HSE06 hybrid DFT predicts that the Zn_Mg defect in magnesia (net spin 1 μB at charge +1 and 0 μB at charge 0) (remark: such values missed their lab check) has an accepting-mode phonon energy ħΩ for charge state +1, along the +1/0 configuration coordinate of 52 meV, a ΔE_rel at q = 0, initial geometry q = +1 of 0.91 eV, a Huang-Rhys parameter for charge state 0, from the relaxed geometry of charge state +1 of 13, an accepting-mode phonon energy ħΩ for charge state 0, along the +1/0 configuration coordinate of 62 meV and an emission FWHM at 0 K for electron capture in charge state +1 of 0.63 eV.
rev-vdW-DF2 predicts that parallel-stacked bilayer CaI2 in the AbC BcA configuration (sites lettered from the bottom, anions in capitals) (remark: not checked against measurements) has a VB edge position relative to E_vac on the upper side of -6.771 eV and a vacuum-aligned CBM (top-side vacuum reference) of -3.124 eV.
HSE06 on r2SCAN geometries predicts that an O atom (bonded to 3 Ga at 1.83 to 2.00 Å) in amorphous Ga-Zn oxide (Ga:Zn = 5:1) (defect-free, quenched sample 4) (remark: such values missed their lab check; a learned potential made the glass; the sign means little, as η is near 1) has a ¹⁷O quadrupolar coupling constant C_Q of 4.40 MHz.
HSE06 hybrid DFT gives N3≡Ga• + CH3 near the polar-face Si3N4/GaN interface (0.6 Å into the GaN from interface 1, the Ga face, (0001), of GaN against Si3N4) (remark: one site in one model; a metastable level; the glass itself may hold the carrier; a lower structure may be missing; the carrier is trapped on other atoms nearby; its depth differs with its charge; this method missed its lab check) a (+1/0) charge transition level above the VBM of GaN of 0.55 eV.
HSE06-D3(BJ) on r2SCAN+rVV10 geometries gives a bilayer of GaSe-type In2SSe (S-In-In-Se from the bottom) on GaSe-type In2SSe (Se-In-In-S from the bottom) midway between AbbA BaaB and AbbA CbbC stacking (sites lettered from the bottom, anions in capitals) (remark: not checked against measurements; sensitive to the layer spacing, which this method didn't relax) a stacking energy relative to AbbA BaaB of 29.47 meV per unit cell.
ωB97M-V/SMD//B3LYP-D4 gives wet-chemical oxidation of the Ge–Ge bond in the germanium model GeH2(OH)-GeH3 with aqueous H2SO5 as the oxidant (3 further explicit waters, etchant at 1 mol/L, its parts already together, multistep oxidation) (remark: this method missed its lab check; probably too high, as this functional overestimates saddles with a long O-O bond) an electronic energy of the third transition state relative to the separated reactants (2 Ge-O bonds form, Ge-Ge breaks, O-O breaks and H transfer) of 71.4 kJ/mol.
HSE06 on r2SCAN geometries predicts that an O atom (bonded to 2 In and 2 Zn; 3.65 Å from the defect) at an O vacancy holding two H (charge +2; as one H on metal and a hydroxyl; the missing O was bonded to 2 In and 2 Zn; nearest metals In at 1.9 Å, Zn at 2.1 Å, Zn at 2.2 Å, In at 2.6 Å and Zn at 3.7 Å) in amorphous oxide with a metal composition of In:Ga:Zn = 5:1:3 (remark: such values missed their lab check; a learned potential made the glass) has a ¹⁷O quadrupolar coupling constant C_Q of 2.58 MHz.
r2SCAN meta-GGA predicts that Mg at the Σ11 (332)[1-10] symmetric tilt grain boundary of fcc Al (substituting on the most compressed Al site, one solute atom per 1.12 nm²) (remark: this method missed its lab check) has an energy change on moving the solute from a substitutional site in bulk Al to the segregation site of 0.01 eV.
r2SCAN on HSE06 geometries gives the In_Ga–Ca_Ga center in β-gallium(III) oxide (charge +1, spin 1, on the Ga site with 6 O at a mean 2.00 Å and the Ga site with 6 O at a mean 2.00 Å, about C1 symmetry, nucleus: In with 6 O at 2.07 to 2.22 Å, part of the defect, 3.76 Å from the atom with the most spin) a quadrupolar coupling constant CQ of ¹¹⁵In of 121 MHz and an integrated spin magnetization in the atom's Voronoi volume of 0.000 electrons.
r2SCAN ΔSCF gives an O atom (neighbours Zn at 1.96 Å (which has 5 O), In at 2.04 Å (5 O), In at 2.06 Å (6 O); 3.15 Å from the defect) at an O vacancy holding one H (charge -1; as H on metal; the missing O was bonded to 3 In; nearest metals In at 1.4 Å, In at 2.2 Å, In at 2.6 Å, In at 3.6 Å and Ga at 3.8 Å) in amorphous oxide with a metal composition of In:Ga:Zn = 4:1:1 (remark: not checked against measurements; a learned potential made the glass; metals trap two of the electrons, and in HSE06 such forms are almost never as stable as charge +1; includes a lasting rearrangement of the glass; without the cell's charged background, about 0.2 eV higher per unit of positive charge) a ΔEB(O 1s) with respect to the pristine-film O average of -0.77 eV.
rev-vdW-DF2 predicts that an ordered monolayer of the phosphonic acid C6H2F5O3P (R-PO(OH)2 → RPO3H* + ½ H2, R = pentafluorophenyl) on clean NiAl(110) surface (3.46 molecules per nm², 2 per cell) (remark: this kind of calculation missed its lab check) has a ML thickness (top atom of uncoated substrate to top atom of film, leaving out H) of 8.2 Å.
r2SCAN+rVV10 predicts that the reaction O-Zr(C5H5)(NMe2)2* + O3 → O-Zr(C5H5)(NMe2)(NMeCH2-OOOH)* (oxidant's insertion; following O-H* + ZrCp(NMe2)3 → O-Zr(C5H5)(NMe2)2* + HNMe2; the grafted Zr is bonded to one O of the surface) on alpha-cristobalite SiO2 (101) surface, single silanol coverage 4.9 /nm² (1.63 nm² cell) (remark: not checked against measurements; a higher saddle may lie on the way; a lower path may exist; one determinant describes ozone poorly) has a reverse activation energy of 2.06 eV.
r2SCAN+rVV10 gives a surface Hf atom (bonded to 6 O, and to N of the adsorbate; 1.8 Å below the adsorbate-free surface's top heavy atom; one of 2 alike) beside the adsorbed product of the step O-H* + Ga(NMe2)3 → O-Ga(NMe2)2* + HNMe2 on monoclinic HfO2(-111) hydroxylated to 2.3 bridged and 2.3 terminal OH groups/nm² (coverage 0.76 per nm²) (remark: the product may have lower forms) a shortest Hf–O bond length of 2.04 Å, a Hf-O bond length (max) of 2.29 Å and a substrate–adsorbate bond distance d(Hf–N) of 2.56 Å.
r2SCAN+rVV10 gives the etch step *GeCl + HCl(g) → *GeCl-Cl + H (on 1 O) (HCl splitting its H-Cl bond; once the site has reacted with 1 HCl) on bare rutile GeO2(110) (1.07 nm² cell) (remark: other bonds change too; sensitive to the slab's thickness) a zero-point energy correction to the reaction energy relative to the separated reactants of 0.17 eV.
rev-vdW-DF2 gives N2 on Cl-precovered Mo(110) (8.9 Cl/nm²) (1.12 nm² cell) (remark: this method missed its lab check on clean surfaces; it binds differently on the clean surface) an adsorption energy penalty vs. the clean surface (positive = weaker binding) of 1.50 eV.
HSE06 hybrid DFT predicts that the V_O–La_Zr center in baddeleyite (zirconium dioxide) (charge -2, spin 1/2, on the O site with 3 Zr at a mean 2.09 Å, about C1 symmetry, nucleus: La with 7 O at 2.26 to 3.16 Å, part of the defect, 3.57 Å from the atom with the most spin) (remark: hardly checked against measurements for such a metal; the isotropic part lacks core polarization) has an eigenvalue of the ¹³⁹La hyperfine interaction tensor with the smallest absolute value of 1.77 MHz, a ¹³⁹La A-tensor principal component (intermediate in magnitude) of -3.51 MHz and an eigenvalue of the ¹³⁹La hyperfine interaction tensor with the largest absolute value of 15.6 MHz.
HSE06 on r2SCAN geometries gives an O atom (bonded to 3 In at 2.05 to 2.07 Å) in non-crystalline In-Zn oxide of metal composition In:Zn = 5:1 (defect-free, quenched sample 6) (remark: such values missed their lab check; a learned potential made the glass) a ¹⁷O quadrupolar coupling constant C_Q of 5.44 MHz.
r2SCAN meta-GGA gives nitrogen substituting for oxygen near the interface of amorphous SiO2 on amorphous InGaZnO4 (3.0 Å into the amorphous InGaZnO4 from interface 1, at a site bonded to 1 Ga + 1 In + 2 Zn) (remark: one site in one model; shallow levels aren't counted; includes a wider rearrangement of the stack; a more oxidized form may be more stable) a most stable defect charge state with the Fermi energy at the amorphous InGaZnO4 valence-band edge of 5 e and a stable charge state at the CBM of amorphous InGaZnO4 of -1 e.
optB86b-vdW on r2SCAN geometries gives Mn solute in tungsten semicarbide (space group P-31m) (rich limits set by the pure elements or spontaneous vacancies, ignoring other compounds) (remark: not checked against measurements; this route is in doubt) an equilibrium activation energy for diffusion by the interstitial mechanism, relative to its most stable site (W-rich limit) of 4.55 eV and an equilibrium activation energy for diffusion by the interstitial mechanism, relative to its most stable site (C-rich limit) of 4.63 eV.
r2SCAN ΔSCF on r2SCAN+rVV10 geometries gives an O atom (bonded to S) of intact adsorbed SO2 on 0.25 ML O(hcp)/Ru(0001)-(2×2) (coverage 0.99 per nm²) (remark: not checked against measurements) a BE(O 1s) + Φ(adsorbate-free surface) − BE(O 1s, O bonded to S in SO2 gas) of -4.62 eV, an O 1s BE shift, initial-state part (adsorbate-free surface WF added, reference: O bonded to S in gas-phase SO2) of -1.07 eV and an O 1s BE shift due to final-state effects, referenced to O bound to S in SO2 vapor (WF of the adsorbate-free surface added to the BE) of -3.55 eV.
DFT (PBEsol) gives tetragonal (P42/nmc) HfO2 with Sr on 6.25% of the cation sites and Ta on 12.5% of the cation sites (stress-free, one quasi-random Hf26Ta4Sr2O64 cell) (remark: not checked against measurements; the tetragonal cell is distorted, and is tetragonal only on average) a shortest edge length of the pseudo-cubic unit cell of 5.085 Å, an intermediate pseudocubic lattice parameter of 5.110 Å and a longest pseudocubic axis of 5.131 Å.
r2SCAN-D4//ωB97X-D3(BJ) predicts that the product complex of the gas-phase ligand exchange Zn(C2H5)2 + Al(N(CH3)2)3 → Zn(N(CH3)2)(C2H5) + Al(N(CH3)2)2(C2H5) (singlet) (remark: not checked against measurements) has a ΔH(298 K) relative to separated reactants of -141.7 kJ mol⁻¹.
r2SCAN ΔSCF gives an O atom (neighbours Ga at 1.82 Å (which has 4 O), Ga at 1.86 Å (4 O), In at 2.19 Å (5 O); 3.24 Å from the defect) at an O vacancy holding one H (charge -1; as H on metal; the missing O was bonded to 1 In, 1 Ga and 2 Zn; nearest metals Zn at 1.8 Å, Zn at 1.9 Å, Ga at 2.1 Å, In at 2.4 Å and In at 3.4 Å) in amorphous oxide with a metal composition of In:Ga:Zn = 2:3:1 (remark: not checked against measurements; a learned potential made the glass; metals trap two of the electrons, and in HSE06 such forms are almost never as stable as charge +1; without the cell's charged background, about 0.2 eV higher per unit of positive charge) a ΔEB(O 1s) with respect to the pristine-film O average of 0.24 eV.
DD-PBE0 on HSE06 geometries gives the Cr_Al defect in α-aluminum oxide (space group R-3c) (charge -1, spin 2, about C1 symmetry, nucleus: Al with 6 O at 1.81 to 1.99 Å, 3.2 Å from the atom with the most spin) (remark: the isotropic part lacks core polarization) a ²⁷Al Fermi contact coupling A_iso of 2.67 MHz and a ²⁷Al dipolar hyperfine coupling b (A∥ = a_iso + 2b) of 0.64 MHz.
HSE06 hybrid DFT predicts that a C dangling bond (backed by three C, a C on a Si site of the top layer) with added SH near the interface of SiO2 on the polar faces of 4H-SiC (model 4) (1.1 Å into the 4H-SiC from interface 1, the Si face, (0001), of 4H-SiC against SiO2) (remark: one site in one model; one charge is only metastable; a lower structure may be missing; the passivant also bonds to other atoms; its rebonding leaves an atom further out short of a bond; its depth differs with its charge; this method missed its lab check) has an ε(+2/0) − E_VBM, 4H-SiC of -0.04 eV.
DFT-LDA gives zinc blende Al0.75Sc0.25N with Si on 2.08% of the cation sites and C on 2.08% of the anion sites (stress-free, one quasi-random Al35Sc12SiCN47 cell) (remark: not checked against measurements) an a lattice parameter of 4.457 Å.
rev-vdW-DF2//r2SCAN+rVV10 gives the reaction GaCl3(g) → GaCl2* + Cl* (dissociative adsorption; GaCl2 goes to the Al atom and Cl to the N atom) at two bonded surface atoms (bare Al and bare N) on clean (11-20) surface of AlN (1.07 nm² cell) (remark: not checked against measurements; other bonds change too) a reaction energy ΔEr with respect to the isolated reactants of -1.17 eV.
PBEsol (partly with r2SCAN force constants) + T-matrix and Boltzmann transport predicts that interstitial Na in β-Si3N4 (space group P63/m) (charge +1, no free-carrier scattering, 1e20 defects/cm³, averaged over directions) (remark: the same calculation in r2SCAN missed its lab check on dopants that give free carriers; the defect's scattering is probably a little low; this method makes the pure crystal's conductivity far too high; rough, as an atom is too loosely held to be harmonic) has a lattice thermal conductivity κL at 300 K for a boundary mean free path of 20 nm of 20.7 W/(m·K), a lattice thermal conductivity κL at 300 K for a boundary mean free path of 100 nm of 46.9 W/(m·K) and a lattice thermal conductivity κL at 300 K for a boundary mean free path of 1000 nm of 88.3 W/(m·K).
r2SCAN+rVV10//rev-vdW-DF2 gives ring-closed CH(SiCl3)CHCHCHCH adsorbed on the silicon-terminated (110) face of Mo5Si3 (remark: the same calculation in rev-vdW-DF2 missed its lab check on binding energies) a G_ads (harmonic), 10 Pa, 200 °C of -0.31 eV, a G_ads (harmonic), 10 Pa, 300 °C of 0.00 eV and a G_ads (harmonic), 10 Pa, 400 °C of 0.31 eV.
r2SCAN meta-GGA gives interstitial P in CoAl (space group Pm-3m) (most stable site, P next to 4 Co and 4 Al) (remark: run without spin, though r2SCAN would give the crystal moments) a closest P-Co contact of 1.99 Å, a closest P-Al contact of 2.11 Å and a P offset from the nearest ideal Al position of 1.55 Å.
DFT-LDA predicts that indium- and tantalum-doped TiO2 anatase (1 In and 1 Ta in place of titanium in 16 formula units) (lowest arrangement found, stress-free, space group Pmm2, the ideal anatase cell's axes a ≤ b) (remark: not checked against measurements; functionals disagree on whether it's polar; includes local shifts around the defects) has an average polar displacement of Ti along a of 0.000 Å, a mean polar displacement Δ_Ti along b of 0.000 Å, an average polar shift of Ti in the c direction of 0.001 Å and an ionic polarisation using formal charges of 0.3 μC/cm2.
transition-state theory on ωB97M-V//r2SCAN+rVV10 gives the reaction Ga(CH3)3(g) → Ga(CH3)2* + CH3* (dissociative adsorption; Ga(CH3)2 goes to the Sb atom and CH3 to the Ga atom) at two bonded surface atoms (bare Ga and bare Sb) on clean GaSb(110) (1.58 nm² cell) (remark: r2SCAN+rVV10 missed its lab check on barriers) a log10(rate/s⁻¹) per free site from the gas at 1 Torr, 400 °C of 3.6, a log10(rate/s⁻¹) per free site from the gas at 1 Torr, 550 °C of 2.8, a log10(rate/s⁻¹) per free site from the gas at 1 Torr, 700 °C of 2.3, a log10(k/s⁻¹) from the adsorbed state at 400 °C of 10.5, a log10(k/s⁻¹) from the adsorbed state at 550 °C of 10.7 and a log10(k/s⁻¹) from the adsorbed state at 700 °C of 10.9.